First-principles data

We ran rev-vdW-DF2 on an ordered monolayer of the thiol C6H6S (R-SH → RS* + H*, R = phenyl, H* on a surface anion) on bare tetragonal SrTiO3(001), SrO-ended (3.3 molecules per nm², 1 per cell) (remark: this kind of calculation missed its lab check; such tilts were far too large) and found that its tilt of the tails from the surface normal is 45 degrees.